Calculated properties

formula, space group, system, method, result
GeSiC₂, P-4m2, +3% isotropic strain within the (001) plane, PBEsol+D3(BJ), theoretical smallest valence-to-conduction band gap at the same k-point 1.741 eV
MoP, Cmcm, constrained to the CrP lattice, r²SCAN, mean nearest-neighbour distance 2.219 Å; average Mo-site bond length (7 nearest neighbors) 2.401 Å
ZnSr₃O, Pm-3m, -, MACE-MPA-0 (machine-learned potential), bulk elastic modulus 31 GPa
InCaSr₂C, P4/mmm, -, HSE12s, lowest zone-center optical phonon frequency (negative if imaginary) 51.98 cm⁻¹
Ti3VC2As2, P3m1, -, GGA-PBEsol, bulk elastic modulus 190 GPa
Ag₂CuK₃C₆, C2/m, -, r²SCAN, crystal density 2.774 g/cc; mean nearest-neighbour distance 1.873 Å; cell length a 11.96 Å; unit cell dimension b 6.016 Å; lattice parameter c 7.929 Å; β angle of the conventional unit cell 100.4 degrees
wurtzite ZnS, P6₃mc, uniaxially strained by +2.4% along [11-20], GGA-PBEsol, E(ε) − E(0) 2.737 meV/atom; axial stress under uniaxial loading (tensile positive) 2.150 GPa
AuAgCs₆O₂, P-6m2, -, SevenNet-0 (machine-learned potential), enthalpy of formation -0.66 eV/atom